According to RPBE//rev-vdW-DF2, Cu(CH3N(CH3)CH2C(CH3)O) adsorbed on Al/Cu-terminated η2-CuAl(001) (axes b < c < a) (remark: the same calculation in rev-vdW-DF2 missed its lab check) has a ΔE_f (vs. Cu(s), CH₄(g), H₂O(g), NH₃(g), H₂(g)) of 5.55 eV.
According to rev-vdW-DF2, Al(N(CH3)3) adsorbed on Al-terminated D023-ZrAl3(110) (remark: this method missed its lab check) has a ΔE_f [Al(s), CH₄(g), NH₃(g), H₂(g) reference] of 1.83 eV.
According to optB88-vdW//rev-vdW-DF2, CF on Ru(0001) with 3.9 preadsorbed O atoms per nm² (simulation cell of 1.02 nm² in the surface plane) (remark: the same calculation in rev-vdW-DF2 missed its lab check on clean surfaces) has an E_f [CH₄(g)/HF(g)/H₂(g) reference] of 1.67 eV and a change in adsorption energy relative to the clean surface (positive = weaker binding) of 0.61 eV.
According to r2SCAN+rVV10//rev-vdW-DF2, Si(CH₃)₂(OC(CH₃)(CHC(CH₃)(O))) on Pt(111) (remark: the same calculation in rev-vdW-DF2 missed its lab check) has a formation energy relative to CH₄(g), H₂O(g), SiH₄(g) and H₂(g) of 2.72 eV.
At the r²SCAN level, oxygen interstitial near the heterointerface of an amorphous Al₂O₃ film on amorphous SiO₂ (d = 4.7 Å from interface 1 (a-Al₂O₃ side), Al_2O_1 neighbour shell at q = +1, Al_3 at q = -2, E_F = E_V of a-Al₂O₃, O₂ molecule reservoir) (remark: one site in one model; includes a wider rearrangement of the stack; the defect moves or rebonds away from this site; not converged with the cell's size; its depth differs with its charge; not checked against measurements) shows a formation energy (q = -2) of 2.32 eV.
At the rev-vdW-DF2 level, SiH2Cl adsorbed on Si-terminated MnP-type RhSi(011) (axes b < a < c) precovered with 4.4 PF3 per nm² (simulation cell of 1.58 nm² in the surface plane) (remark: this method missed its lab check on clean surfaces) shows an E_f [SiH₄(g)/HCl(g)/H₂(g) reference] of -1.28 eV.
At the HSE06 level, Si on Hf's site near the interface of HfO2/SiO2 on Si(001) (1.9 Å into the amorphous HfO2 from interface 3, the second interface of SiO2 with HfO2, at a site bonded to 6 O, Fermi level at the VBM of Si, against Si and hcp Hf) (remark: one site in one model; a hybrid's energy for a metal is a doubtful reference; not checked against measurements) shows a formation energy (q = 0) of 2.74 eV.
According to HSE06, As on Al's site near the interface of Al2O3 on cation-terminated In0.5Ga0.5As(001) (1.5 Å into the amorphous Al2O3 from interface 1, the upper cation-terminated (001) face of In0.5Ga0.5As against Al2O3, at a site bonded to 4 O, Fermi level at the VBM of In0.5Ga0.5As, against grey As and fcc Al) (remark: one site in one model; a hybrid's energy for a metal is a doubtful reference; not checked against measurements) has a formation energy (q = 0) of 4.00 eV.
At the optB88-vdW//rev-vdW-DF2 level, CH3C(CH2)NC(CH2)NCH(CH2)CH2 adsorbed on Ni/Si-terminated NiSi(010) (axes b < a < c) (remark: the same calculation in rev-vdW-DF2 missed its lab check) shows an E_f [CH₄(g)/NH₃(g)/H₂(g) reference] of 5.85 eV.
According to optB88-vdW//rev-vdW-DF2, Mo((CH3)3CNH)((CH3)3CN)N adsorbed on Mo/N-terminated β-Mo2N(001) (remark: the same calculation in rev-vdW-DF2 missed its lab check) has a ΔE_f [Mo(s), CH₄(g), NH₃(g), H₂(g) reference] of 2.54 eV.
According to r2SCAN+rVV10//rev-vdW-DF2, AlCpCl adsorbed on Al-terminated Ni2Al3(10-11) (remark: the same calculation in rev-vdW-DF2 missed its lab check) has a ΔE_f [Al(s), CH₄(g), HCl(g), H₂(g) reference] of 3.81 eV.
According to HISS, an O vacancy holding one H in amorphous In-Hf-Zn oxide (In:Hf:Zn = 3:1:2) (mean over sites, Fermi level at the conduction band minimum, against ½O2 and ½H2) (remark: a learned potential made the glass; not checked against measurements) has a defect formation energy, q = +1 of 4.10 eV.
According to rev-vdW-DF2, SiH₃SiHSiH₃ adsorbed on silicon-terminated PtSi(011) (lattice axes b < a < c) with a precoverage of 5.1 F per nm² (simulation cell of 1.58 nm² in the surface plane) (remark: this method missed its lab check on clean surfaces) has a ΔE_f [SiH₄(g)/H₂(g) reference] of -0.42 eV and a change in adsorption energy relative to the clean surface (positive = weaker binding) of 0.73 eV.
At the optB88-vdW//rev-vdW-DF2 level, CHOH on Mo(321) with 3.0 preadsorbed (CH₃)₃CN per nm² (simulation cell of 1.67 nm² in the surface plane) (remark: the same calculation in rev-vdW-DF2 missed its lab check on clean surfaces; the layer rearranges into a lower form than its reference; the search may have missed a lower arrangement of the layer) shows an E_f [CH₄(g)/H₂O(g)/H₂(g) reference] of 1.23 eV.
According to r²SCAN, near-interface In_Al in an a-Al₂O₃/a-InGaZn₄O₇ stack (1.7 Å into the amorphous Al2O3 from interface 2, at a site bonded to 5 O, Fermi level at the VBM of amorphous InGaZn4O7, against tetragonal In and fcc Al) (remark: one site in one model; not checked against measurements) has a formation energy (q = 0) of 3.98 eV.
At the HISS level, a Ga vacancy near the interface between SiO₂ and GaN(11̄00) (0.6 Å into the GaN from interface 2, at a site bonded to 3 N + 1 O, Fermi level at the VBM of GaN, against α-Ga) (remark: one site in one model; not converged with the cell's size; a hybrid's energy for a metal is a doubtful reference; not checked against measurements) shows a formation energy (q = -3) of 16.16 eV.